Computed values

Sn on In's site with added F near the interface of amorphous HfO2 on amorphous In2O3, 0.3 Å into the amorphous In2O3 from interface 1 | HISS (remark: one site in one model; a metastable level in HSE06; its depth differs with its charge; the same calculation in HSE06 missed its lab check) | transition level above valence band of amorphous In2O3 (+1/0) 1.04 eV